{"formula": "low-density amorphous structure of InGaZnO4 at 4.75 grams per cubic centimetre", "case": "In atom (bonded to 4 O at 2.06 to 2.09 Å), defect-free, quenched sample 8", "xc": "HSE06 on r²SCAN geometries", "remark": "such values missed their lab check, which had only other elements; a learned potential made the glass", "QCC C_Q for In-115 [MHz]": 330}